Simulation summary

Task: estimate the HSE result for Ge on Al's site next to interstitial H in wurtzite AlN (P63mc) (charge -1, spin 1/2, about Cs symmetry, nucleus: Al with 4 N at 1.84 to 1.91 Å, 3.3 Å from the atom with the most spin, mean of 2 alike) (remark: this charge is never the stable one; rough, as it's sensitive to the k-mesh; the isotropic part lacks core polarization).
Answer: isotropic hyperfine parameter a for ²⁷Al -6.01 MHz and ²⁷Al dipolar hyperfine coupling b (A∥ = a_iso + 2b) -0.40 MHz